First-principles data

- otherwise Br-covered Si(001)-2×1, reaction SiH3CH3(g) → SiH2CH3* + H* (dissociative adsorption) at the two atoms of one dimer (bare Si and bare Si), 2.36 nm² cell: HSE06-D3(BJ)//r²SCAN+rVV10 with a ωB97M-V cluster correction (remark: not checked against measurements) precursor-state adsorption energy before reaction (negative = bound) -0.85 eV, overall reaction energy, from the separated reactants to the product -2.51 eV